Calculated properties

At the PBEsol level, LaLuCu2O2Se2 [P4mm] (remark: doubtful) shows an ε∞ (isotropic average) of 8.598 and a direction-averaged n(0) of 2.932.
At the PBEsol level, K2NaH2F [Cm] shows an ε∞ (isotropic average) of 2.637 and a direction-averaged n(0) of 1.624.
According to r2SCAN+D4, Sr3GaPO3 [P63/mmc] (remark: doubtful) has an ε∞ (isotropic average) of 5.065 and a direction-averaged n(0) of 2.251.
According to PBEsol, AgCdICl2 [Cm] (remark: doubtful) has an ε∞ (isotropic average) of 4.362 and a direction-averaged n(0) of 2.089.
According to r2SCAN+D3(BJ), BiNbO4 [C2/c] has an ε∞ (isotropic average) of 6.190 and a direction-averaged n(0) of 2.488.
At the PBEsol level, Cs2Na2TiTe4 [C222] (remark: doubtful) shows an ε∞ (isotropic average) of 4.731 and a direction-averaged n(0) of 2.175.
According to HLE16, Zn4SiGeO8 [F-43m] has an ε∞ (isotropic average) of 3.348, a direction-averaged n(0) of 1.830 and a linear birefringence (e-ray index minus o-ray index) of 0.000.
At the EV93 level, Ga4TeSe2S [Pm] shows an ε∞ (isotropic average) of 6.875 and a direction-averaged n(0) of 2.622.
According to r2SCAN+D3(BJ)-ATM, Sr4YSc7O16 [Pm] (at 2 GPa) has an ε∞ (isotropic average) of 4.154 and a direction-averaged n(0) of 2.038.
At the PBEsol level, AgH3NBr [P21/m] shows an ε∞ (isotropic average) of 3.828 and a direction-averaged n(0) of 1.957.
According to PBEsol, NaCaCdInBr6 [R3] has an ε∞ (isotropic average) of 3.978 and a direction-averaged n(0) of 1.994.
According to LDA, aluminum arsenate [I41/amd] has an ε∞ (isotropic average) of 3.735, a direction-averaged n(0) of 1.933 and a linear birefringence (e-ray index minus o-ray index) of 0.188. Experiment gives AlAsO4 (trigonal, P3121) a refractive index of 1.596 (at 589.6 nm).
At the PBEsol level, Cd4SrO5 [I4/m] (remark: doubtful) shows an ε∞ (isotropic average) of 6.212 and a direction-averaged n(0) of 2.492.
At the r²SCAN level, gallium(III) sulfide [I41md] shows an ε∞ (isotropic average) of 4.609, a direction-averaged n(0) of 2.147 and a linear birefringence (e-ray index minus o-ray index) of -0.040. Experiment gives Ga2S3 (β, monoclinic, Cc) a size of the birefringence of 0.0239 (single crystal). Experiment gives Ga2S3 (γ, F-43m) an electronic permittivity of 5.8 (298 K, infrared reflectivity).
At the PBEsol level, LiAg3TiSe4 [P-43m] shows an ε∞ (isotropic average) of 6.902, a direction-averaged n(0) of 2.627 and a linear birefringence (e-ray index minus o-ray index) of 0.000.
At the r2SCAN+D4 level, MgInAlSe2S2 [C2] shows an ε∞ (isotropic average) of 4.939 and a direction-averaged n(0) of 2.222.
At the r2SCAN+D3(BJ) level, K2TlVSe4 [I-42m] shows an ε∞ (isotropic average) of 5.776 and a direction-averaged n(0) of 2.403.
According to AK13, K2NaIrH6 [Fm-3m] has an ε∞ (isotropic average) of 2.615, a direction-averaged n(0) of 1.617 and a linear birefringence (e-ray index minus o-ray index) of 0.000.
According to PBEsol, Na3LiSr2Se4 [Cm] has an ε∞ (isotropic average) of 4.598 and a direction-averaged n(0) of 2.144.
At the PBEsol level, SrGeAs2O8 [C2/m] shows an ε∞ (isotropic average) of 3.398 and a direction-averaged n(0) of 1.843.
According to PBEsol, Na3Ir3SeS5 [Cm] (remark: doubtful) has an ε∞ (isotropic average) of 10.48 and a direction-averaged n(0) of 3.237.
According to SG4, KInH2 [Cmcm] (remark: doubtful) has an ε∞ (isotropic average) of 6.643 and a direction-averaged n(0) of 2.577.
According to PBEsol, silver thiophosphate [Pmn21] (+1% biaxial strain in the (100) plane) (remark: doubtful) has an ε∞ (isotropic average) of 7.853 and a direction-averaged n(0) of 2.802.
According to PBEsol, RbNaMg2Sb2 [P4mm] (remark: doubtful) has an ε∞ (isotropic average) of 8.650, a κl,avg (300 K) of 1.284 W/(m·K), a κL (⊥ c, 300 K) of 1.723 W/(m·K), a κL along the c axis at 300 K of 0.407 W/(m·K), an average lattice thermal conductivity of the isotopically pure crystal at 300 K of 1.305 W/(m·K) and a direction-averaged n(0) of 2.941.
According to r²SCAN, HfZrSi2O8 [I-4m2] has an ε∞ (isotropic average) of 3.792, a direction-averaged n(0) of 1.947 and a linear birefringence (e-ray index minus o-ray index) of 0.052.
According to PBEsol, Al2SiGeP2 [Cm] (remark: doubtful) has an ε∞ (isotropic average) of 10.77 and a direction-averaged n(0) of 3.281.
At the LDA level, CsIBr2 [P63/mmc] shows an ε∞ (isotropic average) of 2.910, a direction-averaged n(0) of 1.706 and a linear birefringence (e-ray index minus o-ray index) of 0.527.
According to LDA, K2TiH6 [P-62m] (on the lattice of K2HfH6) has an ε∞ (isotropic average) of 4.363, a direction-averaged n(0) of 2.089 and a linear birefringence (e-ray index minus o-ray index) of 0.436.
At the r2SCAN+D3(BJ)-ATM level, BaCaScTaO6 [F-43m] shows an ε∞ (isotropic average) of 4.434, a direction-averaged n(0) of 2.106 and a linear birefringence (e-ray index minus o-ray index) of 0.000.
According to PBEsol, ordered AuTe0.5S1.5 [Cc] (remark: doubtful) has an ε∞ (isotropic average) of 14.47 and a direction-averaged n(0) of 3.804.
According to r2SCAN+D4, Ga2SeTeS [Cc] has an ε∞ (isotropic average) of 7.133 and a direction-averaged n(0) of 2.671.
At the SOGGA level, KRb3AuICl2 [Pm] shows an ε∞ (isotropic average) of 2.849 and a direction-averaged n(0) of 1.688.